| compound | case | functional | remark | bond length Si-H [Å] | shortest bond length Si-O [Å] | longest bond length Si-O [Å] | bond length Si-O (to the surface) [Å] | height above the adsorbate-free surface's top heavy atom [Å] |
|---|---|---|---|---|---|---|---|---|
| hydroxylated α-cristobalite SiO$_2$(101) (single silanols, 4.9 OH/nm²) | Si atom (in C3H9O4Si; bonded to H and 2 O, and to O of the surface) of the adsorbed product of the step O-SiHMe(OEt)* + O3 → O-SiH(OEt)(OOOMe)* (earlier: SiHMe(OEt)2 binds at O-H and loses OEt as EtOH), adsorption density 0.61 nm⁻² | r²SCAN+rVV10 | the product may have lower forms | 1.47 | 1.63 | 1.66 | 1.61 | 1.2 |